DFT results

crystal  symmetry  case  theory  remark  result
ZnGeN2  P3m1  +2.25% biaxial strain in the (0001) plane, other dimensions held  DFT-PBEsol  doubtful  shortest center-to-vertex distance in the N coordination polyhedron 1.794 angstrom
Sn2Ge3SiN8  Cm  -  DFT-PBEsol  -  shortest center-to-vertex distance in the N coordination polyhedron 1.892 angstrom; longest N bond length in the first coordination shell 2.133 angstrom
YSc6InN8  C2/m  -  DFT-PBE  -  shortest center-to-vertex distance in the N coordination polyhedron 2.214 angstrom; longest N bond length in the first coordination shell 2.401 angstrom
Hf2ZrTi2N5  Cm  -  DFT-PBE  -  shortest center-to-vertex distance in the N coordination polyhedron 2.161 angstrom; longest N bond length in the first coordination shell 2.297 angstrom
SnGe2Si3N8  Pm  -  DFT-PBEsol  -  shortest center-to-vertex distance in the N coordination polyhedron 1.693 angstrom; longest N bond length in the first coordination shell 2.014 angstrom
Sc4N3F3  C2  -  DFT-PBEsol  -  shortest center-to-vertex distance in the N coordination polyhedron 2.024 angstrom; longest N bond length in the first coordination shell 2.270 angstrom
In3AlN4  Cm  -  DFT-r2SCAN  -  shortest center-to-vertex distance in the N coordination polyhedron 1.909 angstrom; longest N bond length in the first coordination shell 2.223 angstrom
Sc5AlN6  C2/m  -  DFT-PBEsol  -  shortest center-to-vertex distance in the N coordination polyhedron 2.132 angstrom; longest N bond length in the first coordination shell 2.251 angstrom
ScInAlN3  Cm  -  DFT-PBEsol  -  shortest center-to-vertex distance in the N coordination polyhedron 2.003 angstrom; longest N bond length in the first coordination shell 2.362 angstrom